Computed values

ScNbO4 (I41md) (wavelength: 193) was studied in HSE06, where its refractive index at 193 nm on HSE06's bands equals 2.39 and its birefringence at 193 nm on HSE06's bands equals 0.447.